Computed values

## polar orthorhombic (Pca21) HfO2 with Ce on 12.5% of the cation sites, (001) film at +2% biaxial strain, one quasi-random Hf28Ce4O64 cell, single domain, axis 1 the long one and 3 along the polarization as counted from fluorite
LDA results
remark: not checked against measurements
piezoelectric coefficient e33: -2.22 C/m²
piezoelectric coefficient e31: -2.13 C/m²
piezoelectric coefficient e32: -1.53 C/m²
piezoelectric coefficient e15: -0.35 C/m²
piezoelectric coefficient e24: 0.56 C/m²

## gaseous B(iPr)Cl2, name: dichloro(isopropyl)borane
ωB97M-V//ωB97X-D3(BJ) results
contribution of carbon 2p atomic orbitals to the molecular orbital that loses an electron on vertical ionization: 41 %
contribution of chlorine 3p atomic orbitals to the molecular orbital that loses an electron on vertical ionization: 38 %
contribution of hydrogen 1s atomic orbitals to the molecular orbital that loses an electron on vertical ionization: 12 %
contribution of boron 2p atomic orbitals to the molecular orbital that loses an electron on vertical ionization: 4 %
root-mean-square (RMS) radius of the orbital from which the electron is removed in vertical ionization: 2.1 Å

## gas-phase ion-pair formation e⁻ + AlMe(CF3) → AlMe⁺ + CF3⁻ + e⁻
PBE0-D3(BJ)//ωB97X-D3(BJ) results
remark: not checked against measurements
thermodynamic threshold energy at 0 K: 8.02 eV

## amorphous indium gallium zinc oxide with an atomic ratio of In:Ga:Zn = 1:3:2, O atom (bonded to 2 Ga and 1 Zn; 2.96 Å from the defect) at an O vacancy holding one H (charge +1; as H on metal; the missing O was bonded to 1 Ga and 3 Zn; nearest metals Ga at 1.7 Å, Zn at 2.1 Å, Zn at 2.1 Å, Zn at 2.3 Å and Ga at 3.0 Å)
r²SCAN results
remark: such values missed their lab check; a learned potential made the glass
¹⁷O quadrupole coupling C_Q (eQV_zz/h): 4.65 MHz
η_Q: 0.37

## atomistic model 2 of the all-amorphous SiO2-on-InGaZnO4 stack, Ga atom (bonded to 5 O at 1.83 to 2.06 Å; 4.8 Å into the amorphous InGaZnO4 from the interface) in a stack
HSE results
remark: one small model of the interface
IAO partial charge on Ga in the ground state: 1.08 e

## hydroxylated (-111) face of monoclinic-phase HfO2 bearing 2.3 terminal and 2.3 bridging OH groups per square nanometer, C atom (in C8H20HfN2; bonded to 3 H and C; one of 4 alike) of the adsorbed product of the step O-H* + O-Hf(NEt2)3* → (O)2Hf(NEt2)2* + HNEt2 (earlier: Hf(NEt2)4 binds at O-H and loses NEt2 as HNEt2), adsorbate coverage of 0.76 per nm²
PBEsol ΔSCF on r²SCAN+rVV10 geometries results
remark: its lab check passed, but had no case like this; the product may have lower forms
C 1s binding energy (referenced to the vacuum level of the adsorbate-free surface, calibrated to one measured line): 289.80 eV

## wz-ZnO with a cation-site Mg concentration of 50%, (0001) monodomain film, in-plane biaxial strain -2%, a single quasi-random Zn24Mg24O48 configuration
r²SCAN+rVV10 results
remark: not checked against measurements
elastic stiffness constant C11: 215 GPa
elastic stiffness constant C12: 128 GPa
elastic stiffness constant C13: 110 GPa
elastic stiffness constant C33: 230 GPa
elastic stiffness constant C44: 39 GPa

## Au adatom on freestanding 1H-MoS2 (monolayer) with one Mo atom substituted by Nb, adatom at its binding site
r²SCAN+rVV10 results
q_Bader(Au): 0.21 e
Au magnetic moment (Hirshfeld): 0.00 μB
total magnetisation: 0 μB
minimum Au–S separation: 2.23 Å

## planar layered-hexagonal GaN, constrained flat, fully relaxed cell
r²SCAN+rVV10 results
a: 3.300 Å
c: 4.712 Å

## amorphous gallium-zinc oxide (1:5 Ga:Zn), O atom (neighbours Ga at 1.84 Å (which has 3 O), Zn at 1.92 Å (3 O), Zn at 1.94 Å (4 O); 2.8 Å from the defect) at an O vacancy (charge +1; the missing O was bonded to 1 Ga and 3 Zn; nearest metals Ga at 1.8 Å, Zn at 2.3 Å, Zn at 2.3 Å, Zn at 2.4 Å and Zn at 3.5 Å)
LAK on r²SCAN geometries results
remark: not checked against measurements; a learned potential made the glass; this form is never the stable one in HSE06
A_iso(¹⁷O): -52.1 MHz
smallest-magnitude principal value of the ¹⁷O hyperfine tensor: -33.5 MHz
principal ¹⁷O hyperfine coupling constant of intermediate magnitude: -33.8 MHz
¹⁷O hyperfine principal value (largest in magnitude): -89.2 MHz

## reaction Ti(N(CH3)2)2Cp(NH)* + H* → Ti(N(CH3)2)Cp(NH)* + HN(CH3)2* on N/Ti-terminated TiN(100)
harmonic transition-state theory on r²SCAN+rVV10//rev-vdW-DF2 results
remark: the same calculation in rev-vdW-DF2 missed its lab check on barriers
log10 of the site-normalized forward rate constant in s⁻¹ at unit coverages, 200 °C: -1.2
log10 of the site-normalized forward rate constant in s⁻¹ at unit coverages, 300 °C: 1.2
log10 of the site-normalized forward rate constant in s⁻¹ at unit coverages, 400 °C: 2.8
common logarithm of the rate constant of the back reaction in s⁻¹ per site, at 300 °C and unit coverages: -7.4

## vapor-phase conversion of VOCl3 and AlH3 into VH(O)Cl2 and AlH2Cl by exchange of ligands
CCSD(T)//ωB97X-D3(BJ) results
remark: not checked against measurements
reaction enthalpy ΔH_r (298 K): -33.0 kJ mol⁻¹

## 2H-WS2, Bi(W)
r²SCAN+rVV10 with HSE06 band edges results
remark: a charge may not be stable; this method missed its lab check
lowest stable defect charge state: -2 e

## ZnH(OH) → Zn(OH) + H (gas phase)
ωB97M-V//ωB97X-D3(BJ) results
remark: not checked against measurements
bond dissociation energy at 0 K: 3.50 eV

## gas-phase reaction TaCpCl4 → TaCl4 + Cp
a collision-limit estimate on r²SCAN-D4//PBE0-D3(BJ) results
remark: not checked against measurements
maximum possible log10 k∞ at 200 °C, k∞ in s⁻¹: -6.8
maximum possible log10 k∞ at 300 °C, k∞ in s⁻¹: -1.9
maximum possible log10 k∞ at 400 °C, k∞ in s⁻¹: 1.5

## Ta5/Cu(111), best structure from the search, no reaction with the substrate
GGA-PBEsol results
remark: the same calculation in r2SCAN+rVV10 missed its lab check
average adatom–adatom binding energy per atom of the cluster, isolated-adatom reference (positive = attractive): 2.40 eV
reaction energy for cluster(N) → cluster(N−1) + isolated adatom, all adsorbed: 2.90 eV
E/atom above the bulk metal: 1.95 eV
per-atom atomization energy of the supported cluster, to free atoms and the bare surface: 6.98 eV

## gas-phase dissociative attachment (e + AsH2(CF3) → CF3⁻ + AsH2)
CCSD(T)//ωB97X-D3(BJ) results
remark: not checked against measurements
thermodynamic threshold energy at 0 K: 0.93 eV

## wurtzite CoO(0001) with 5.7 bridging OH per nm² (a model of cobalt's native oxide), tetrakis(ethylmethylamido)hafnium adsorbed, 1.40 nm² cell
r²SCAN+rVV10 results
remark: not checked against measurements; includes a rearrangement of the surface
E_ads of the molecule (negative = bound): -2.51 eV

## reaction Rh(Me-amd)* + H* → Rh* + HMe-amd* on Al/Rh-terminated RhAl(110), HMe-amd: N,N'-dimethylacetamidine, Me-amd: N,N'-dimethylacetamidinate
RPBE//rev-vdW-DF2 results
remark: the saddle is only one stage's, and another may be higher; a lower path, on which other bonds change too, may exist; DFT didn't follow the whole path
E_TS − E_IS, with the reactants adsorbed separately as the initial state: 1.22 eV

## ZnO (P63mc) with Zr on 6.25% of the Zn sites (2.6×10²¹ cm⁻³), periodic array of neutral dopants, at the undoped r2SCAN lattice
r²SCAN results
remark: not checked against measurements
SOC-induced change in E_F − E_CBM (undoped host, rigid-band approximation, same electron concentration): 0.001 eV

## aqueous cleavage of the Ge-Si bond of Ge(OSiH3)2(SiH3)-SiH3 (a cluster model of SiGe under its native oxide) by F⁻, extra explicit waters: 3, etchant: 1 M, mechanism: associative
LC-ωPBE-D3(BJ)/SMD//B3LYP-D4 results
remark: this method missed its lab check
relative Gibbs energy of the pre-reactive complex (25 °C, separated reactants as zero): 16.7 kJ mol⁻¹
Gibbs free energy at 25 °C of adduct intermediate Int1 referenced to the infinitely separated reactants: 26.5 kJ mol⁻¹
Gibbs energy of the second transition state relative to the separated reactants (Ge-O forms and Ge-Si breaks, 25 °C): 152.0 kJ/mol
relative free energy of the bond-cleaved second intermediate bearing a new group on its center (25 °C, sum of isolated reactants set to zero): 147.4 kJ mol⁻¹
ΔG_PC relative to isolated reactants (T = 25 °C): -1.6 kJ mol⁻¹

## SiH2F* on Si-terminated TaSi2(10-12)
rev-vdW-DF2 results
remark: this method missed its lab check
E_form (ref. HF(g), SiH4(g), H2(g)): -1.97 eV

## Ru(0001) slab with H adatoms in threefold fcc sites at full monolayer coverage, surface Ru atom (bonded to 3 H and 9 Ru, and to I of the adsorbate; 0.1 Å above the adsorbate-free surface's top heavy atom; one of 3 alike) beside reacted SiI4 (split into I3Si (on Ru) and I (on Ru)), adsorbate coverage of 0.99 per nm²
PBEsol ΔSCF on r²SCAN+rVV10 geometries results
remark: its lab check passed, but had no case like this; other products may be lower
Ru 3d5/2 core-level binding energy relative to E_F (calibrated against one experimental peak): 279.79 eV
Ru 3d5/2 core-level shift with respect to the substrate line: -0.21 eV

## reaction Ir(CH2CHCHCH2)Cp(g) + 9 (CH3)2NNH2(g) → Ir(s) + 9 CH3NCH2(g) + 9 HCN(g) + 29/2 H2(g)
RPBE//rev-vdW-DF2 results
remark: this method missed its lab check, putting depositions too far uphill
ΔE_elec of reaction: 11.25 eV
free energy of reaction, ΔG_r, at 200 °C and a partial pressure of 1 bar for each gas: -8.66 eV
free energy of reaction, ΔG_r, at 300 °C and a partial pressure of 1 bar for each gas: -11.93 eV
free energy of reaction, ΔG_r, at 400 °C and a partial pressure of 1 bar for each gas: -15.25 eV

## gas-phase dissociation Rh(acac)(CO)⁺ → Rh(acac)⁺ + CO, acac: acetylacetonato
ωB97M-V//ωB97X-D3(BJ) results
remark: not checked against measurements
energy of dissociation at 0 K: 1.54 eV

## O vacancy in amorphous In–Ga–Zn–O with a cation ratio In:Ga:Zn of 3:1:1, 168-atom supercell, sample 7, E_F at the CBM, referenced to ½O2
HSE06 (relaxed in HSE06) results
remark: a learned potential made the glass; not checked against measurements; corrected for the glass's own relaxation
E_f + E_m (lowest formation energy, long-range migration barrier), q = +2: 2.49 eV

## amorphous indium gallium zinc oxide with an atomic ratio of In:Ga:Zn = 1:1:4, O atom (neighbours Zn at 1.93 Å (which has 3 O), Zn at 1.94 Å (4 O), Zn at 1.98 Å (4 O), Zn at 2.00 Å (5 O); H at 2.22 Å; 2.22 Å from the defect) at an O vacancy holding two H (charge +1; as two H on metals; the missing O was bonded to 1 In and 3 Zn; nearest metals Zn at 1.8 Å, Zn at 1.9 Å, Zn at 2.1 Å, In at 2.6 Å and Ga at 3.2 Å)
r²SCAN results
remark: a learned potential made the glass; this form is never the stable one in HSE06
local s spin magnetization inside the PAW sphere: 0.005 electrons
atomic p spin population (PAW sphere): 0.144 electrons

## otherwise H-covered Si(001)-2×1 with its in-plane lattice constant strained by +3.0%, reaction Cl* + H* → HCl(g) (recombinative desorption) at the two atoms of one dimer (Si-Cl and Si-H), 2.51 nm² supercell
HSE06-D3(BJ)//r²SCAN+rVV10 results
remark: r2SCAN+rVV10 missed its lab check on barriers; no saddle was found
E_a: 2.95 eV

## bilayer of α-In2Se3-type Ga2S3 (fourfold side down) on α-In2Se3-type Ga2S3 (fourfold side up) in AcBbA AbBcA stacking, site order: bottom to top, uppercase = anion
HSE06-D3(BJ) on r²SCAN+rVV10 geometries results
remark: not checked against measurements; sensitive to the layer spacing, which this method didn't relax
total energy with respect to the AcBbA BcCaB configuration: 97.57 meV per unit cell

## an extra Ti atom in amorphous Ti47N33O20, relaxed from the largest voids, mean over sites
r²SCAN results
remark: not checked against measurements; a learned potential made the glass
solution energy relative to bulk Ti: -0.82 eV

## A15 Mo3Ge
r²SCAN results
lattice constant a: 4.9336 Å
experimental value: a = 4.933 Å (A15)

## N in place of O at the 180° domain wall on (010) in polar orthorhombic (Pca21) Hf0.5Zr0.5O2, with the tetragonal pattern kept and the polar layers in register, cations ordered in planes that alternate along c, charge -1, defect at (0.25, 0.75, 0.25) of the non-polar parent's cell, 3-fold O site, one defect per 53 Å² of wall, wall moving with oxygen staying in its cation tetrahedron
LDA on r²SCAN+rVV10 geometries results
remark: not checked against measurements; the wall slides freely from some places; uncorrected for its images' field, which can attract the wall
overall migration barrier of the domain wall past the defect in the easier direction: 0.463 eV
ΔE_barrier for the DW to pass the defect, overall, harder direction: 0.477 eV